PBEsol, Reuss's bound at 300 K gives monoclinic Cd$_{2}$(CN$_{2}$)F$_{2}$ (space group P2/m, monoclinic) a Reuss bulk modulus at 300 K by PBEsol of 29 GPa.
PBEsol, Reuss's bound at 300 K gives orthorhombic CuAlPN$_{3}$ (space group C222$_{1}$, orthorhombic) a Reuss bulk modulus at 300 K by PBEsol of 210.6 GPa.